Calculated properties

| formula | space group | system | theory | E_ZPL (electron capture, initial charge -1) [eV] | relaxation energy for electron capture in charge state -1 [eV] | ⟨ħω⟩ (e⁻ capture, initial q = -1) [meV] | S (Huang–Rhys, lower bound) for e⁻ capture at q = -1 | classical energy barrier to non-radiative electron capture by the defect in charge state -1 [eV] | emission peak energy for radiative electron capture in charge state -1 [eV] |
|---|---|---|---|---|---|---|---|---|---|
| Ca4MgSi2N6 | Fddd | Mg vacancy | r²SCAN with HSE06 band edges | 2.57 | 0.41 | 62 | 6.6 | 2.87 | 2.16 |